Computed values

| Formula | Case | Functional | Remark | Result |
|---|---|---|---|---|
| t-HfO2:Ba (P42/nmc) with 3.12% Ba on the cation sublattice and 1.56% charge-compensating V_O on the O sublattice | epitaxially strained to the (001) plane of the polar phase at -2% biaxial strain, in its own lowest-energy orientation, single Hf31BaO63 SQS | r2SCAN+rVV10 | the tetragonal cell is distorted, and is tetragonal only on average | Z*(Ba), mean 2.80 e; Z*(Hf), mean 5.24 e; Z*(O), mean -2.62 e |
| t-Hf0.75Zr0.25O2:Ba (P42/nmc) with 3.12% Ba on the cation sublattice and 1.56% charge-compensating V_O on the O sublattice | zero pressure, one Hf23Zr8BaO63 SQS | r2SCAN+rVV10 | the tetragonal cell is distorted, and is tetragonal only on average | Z*(Ba), mean 2.79 e; Z*(Hf), mean 5.25 e; Z*(Zr), mean 5.39 e; Z*(O), mean -2.65 e |
| t-Hf0.5Zr0.5O2:Ba (P42/nmc) with 6.25% Ba on the cation sublattice and 3.12% charge-compensating V_O on the O sublattice | epitaxially strained to the (111) plane of the polar phase at -2% biaxial strain, in its own lowest-energy orientation, single Hf15Zr15Ba2O62 SQS | r2SCAN+rVV10 | the tetragonal cell is distorted, and is tetragonal only on average | Z*(Ba), mean 2.85 e; Z*(Hf), mean 5.24 e; Z*(Zr), mean 5.28 e; Z*(O), mean -2.64 e |
| Ba-substituted polar orthorhombic ZrO2 with Ba on 3.12% of cation sites and 1.56% of the O sites vacant to compensate it | (001) film, +3% biaxial strain, one Zr31BaO63 SQS | r2SCAN+rVV10 | - | Z*(Ba), mean 2.83 e; Z*(Zr), mean 5.35 e; Z*(O), mean -2.68 e |
| monoclinic (P21/c) Hf0.25Zr0.75O2 with Ba on 6.25% of the cation sites and compensating vacancies on 3.12% of the O sites | stress-free, one quasi-random Zr23Hf7Ba2O62 cell | r2SCAN+rVV10 | - | Z*(Ba), mean 2.88 e; Z*(Zr), mean 5.22 e; Z*(Hf), mean 5.22 e; Z*(O), mean -2.62 e |